{"formula": "the gas-phase ion-pair formation e⁻ + AsH2(CF3) → AsH2⁺ + CF3⁻ + e⁻", "xc": "ωB97M-V//ωB97X-D3(BJ)", "remark": "not checked against measurements", "thermodynamic threshold (T = 0 K) [eV]": 10.23}
{"formula": "reaction RhCp(CO)2* → Rh(cyclo[CCHCHCHCH])(CO)2* + H* on Rh(111) precovered with 5.1 O per nm²", "case": "in-plane cell area 1.57 nm²", "xc": "rev-vdW-DF2", "remark": "this method missed its lab check on clean surfaces' barriers", "forward activation barrier from the adsorbed reactant [eV]": 1.19, "energy of the activated complex relative to the reactant in the gas phase [eV]": -1.54, "ETS(covered) − ETS(clean), both relative to the gas phase [eV]": 1.10}
{"formula": "thermal ALD of Al3Ta on Al-terminated Al3Ta(110) using Ta(CH3)3Cl2, AlCl3 and H2 in sequence", "case": "doses: 10 Pa for 2 s then 100 Pa for 10 s then 100 Pa for 10 s, with 5 s purges", "xc": "a mean-field microkinetic model on optB88-vdW//rev-vdW-DF2 (worse than guessing on published processes)", "remark": "this model missed its lab check; growth from the precursor alone may be false; the model has no sink for the precursor's carbon, so any that stays limits growth; saturation is unsure, as dense layers rebuild the surface; no growth of Al3Ta, with solid TaC favoured; that may be false, as this functional puts deposition too far uphill; the precursor alone deposits more if its residues can form a compound", "net Al growth per cycle at 400 °C [atoms/nm²]": 0.00, "net Ta growth per cycle at 400 °C [atoms/nm²]": 0.00}
{"formula": "amorphous InGaZnO4", "case": "O atom (bonded to 2 Ga and 1 Zn; 3.92 Å from the defect) at an O vacancy (charge +2; the missing O was bonded to 2 In and 1 Ga; nearest metals In at 2.3 Å, Ga at 2.9 Å, In at 3.0 Å, Ga at 3.7 Å and Ga at 3.8 Å)", "xc": "r2SCAN meta-GGA", "remark": "not checked against measurements; a learned potential made the glass; without the cell's charged background, about 0.2 eV higher per unit of positive charge; with the core hole its sign may differ", "O 1s BE shift (initial state only) vs. mean O BE of the defect-free film [eV]": -0.16, "initial-state O 1s core-level binding energy shift relative to the same atom in the defect-free structure [eV]": 0.07}